Compound & Method & Remark & Result \\
\hline
YB12 on GaN(0001) & r2SCAN with HSE06 band edges & this method failed its lab check & electron Schottky barrier 2.58 eV; hole Schottky barrier 0.57 eV \\
β-Zr$_2$N$_2$S (0001)/SiO$_2$ (101) (P4$_1$2$_1$2) junction & r2SCAN+rVV10 & - & shortest film–substrate distance 1.71 Å; interface dipole barrier -2.78 eV \\